Crystal; System; Functional; Remark; Alloy formation energy referenced to the corresponding SnGePI and SnGePBr sheets [meV per atom]
Sn2Ge2P2IBr; sheet; GGA-PBE; doubtful: it includes the strain energy of another functional's geometry; 0.946